a-SiO2 with 1.4 free OH/nm², recoil ejection of Si from the surface, Si recoil perpendicular to and away from the surface, site 1.27 Å below the outermost atom, 4 Si–O surface bonds, cell area 1.45 nm², 0 K by r²SCAN (remark: a learned potential made the glass) -> mean length of its Si-O bonds to the surface (before the kick) 1.65 Å, Bader charge of the kicked Si (before the kick) 3.21 e, mean Bader charge of the O bonded to it (before the kick) -1.60 e